Calculated properties

Ir4 Pb5 Sn3 (No. 215); DFT (PBEsol); G_VRH: 29.88 GPa; Hill-averaged Young's modulus: 82.13 GPa; max. Γ phonon freq. (computed cell): 153.0 cm-1; ΔE_mix vs. Fm3̄m IrSn₂ and Fm3̄m IrPb₂: 19.17 meV atom⁻¹; VRH Poisson's ratio: 0.374; longitudinal sound speed in the polycrystalline material: 3.380 km/s
Ni1 Pt2 W1 (No. 47); SOGGA; mean density of states in a window of roughly ±0.2 eV centred on EF: 0.688 states/eV per atom; average electron speed at the Fermi level: 4.887 10⁵ m/s; G_VRH: 146.7 GPa; Hill-averaged Young's modulus: 379.9 GPa; VRH Poisson's ratio: 0.295; longitudinal sound speed in the polycrystalline material: 5.153 km/s
Ni1 Ti4 Zn1 (No. 123); r2SCAN meta-GGA; room-temperature resistivity: 46.1 μΩ cm
Cs1 Li2 O4 V1 (No. 121); LMBJ; me*: 4.71 m_0
Ge4 Hf1 Ni2 V1 (No. 99); PET-OMat-S (machine-learned potential); G_VRH: 67.23 GPa; Hill-averaged Young's modulus: 173.6 GPa; C11: 211.7 GPa; C12: 108.5 GPa; C13: 104.3 GPa; C33: 189.4 GPa
Ge1 Si3 (No. 115); r2SCAN meta-GGA; atomic volume: 20.7 Å3/atom
Au5 Cu1 (No. 123); PET-OMAD-S (machine-learned potential); atomic volume: 16.0 Å3/atom
FeSi-type RuGe, ε_[001] = -3%, uniaxial; DFT (PBEsol); E(ε) − E(0): 6.960 meV atom⁻¹; uniaxial stress (+ tensile, − compressive): -5.337 GPa
Co4 Ni1 Sc5 (No. 123); SevenNet-l3i5 (machine-learned potential); G_VRH: 30.21 GPa; Hill-averaged Young's modulus: 83.47 GPa; C11: 171.7 GPa; C12: 86.43 GPa; C13: 92.37 GPa; C33: 171.8 GPa
Ag3 Al1 Ga2 Se6 (No. 157); HSE06 hybrid DFT; crystal density: 6.113 g/cc; average nearest-neighbor distance ⟨dNN⟩: 2.555 angstrom; a-axis length: 6.506 angstrom; lattice constant c: 7.144 angstrom; mean interatomic distance between aluminum and its 6 nearest neighbouring atoms: 2.570 angstrom; mean interatomic distance between gallium and its 6 nearest neighbouring atoms: 2.605 angstrom
C1 N1 V1 W3 (No. 44); MS-PBEl; atomic volume: 11.7 Å3/atom
CsKWO2F4 (Cm), -1.5% biaxial strain in the (001) plane; rev-vdW-DF2; computed energy band gap: 2.64 eV